Computed values

formula; space group; system; method; remark; surface formation energy [J m⁻²]
BaCaCu2Si2; #164; (11-20) face, film thickness 4.1 Å; AM05; -; 1.1
CaCu2S2; P-3m1; (11-20) surface, 15.4 Å film; hybrid DFT (HSE06); -; 0.6
KNaTl2O2; #8; (010) face, film thickness 5.3 Å; r²SCAN+D3(BJ)-ATM; -; 0.5
Ir2AuSi2; #139; (101) face, film thickness 6.9 Å; r²SCAN+SOC; doubtful: it includes the strain energy of another functional's geometry; 2.1
σ-Ni2P2O7; P21/c; (010) surface, 4.9 Å film; CHGNet 0.3.0 (machine-learned potential); not the ground state; 0.4
Ti5MoMn6; #71; (001) face, film thickness 6.2 Å; DFT-PBEsol; -; 2.9
AgAl3; #129; (110) face, film thickness 10.2 Å; EAM (force field); -; 1.0
KAgF6; #166; (11-20) face, film thickness 11.5 Å; DFT-PBEsol; -; 0.1